Computed values

Ni2Se3S [C2/m], C2/m order with 33% unlike pairs / BEEF-vdW (remark: doubtful: it includes the strain energy of another functional's geometry) / energy difference ΔE with respect to the C2/m arrangement having 42% dissimilar-atom pairs 0.748 meV/atom
orthorhombic Pb3SnS4 [Cmmm] / SOGGA / energy difference ΔE with respect to the C2/m arrangement having 42% dissimilar-atom pairs 0.976 meV/atom
In3AlSb4 [C2/c] / PET-MAD-S 1.6 (machine-learned potential) / energy difference ΔE with respect to the C2/m arrangement having 42% dissimilar-atom pairs -0.328 meV/atom